Ge(001)-(2×1) with all other surface sites capped by H, reaction B2H6(g) → BH3* + BH3(g) (dissociative adsorption; one BH3 stays on the Ga atom) at the two atoms of one dimer (bare Ge and bare Ga), slab model with a 2.56 nm² lateral cell
functional: r2SCAN+rVV10
length of the newly formed B-Ga bond in the product: 2.31 Å